When cobalt incorporated on the germanium sublattice in Ge3Si13 (P1, no. 1) is calculated with the study of a defect (r²SCAN, against HSE06's band edges), the defect formation energy (DFE) with E_F at the center of the band gap, under defect-favoring growth conditions is 3.03 eV.